Simulation summary

Task: estimate the rSCAN result for Au2AgIn in #139.
Answer: ΔEf -0.2 eV per atom

Q: What does BEEF-vdW give for CaMgTi4O8 in #38 (remark: doubtful: it includes the strain energy of another functional's geometry)?
A: The ΔEf is -2.9 eV per atom.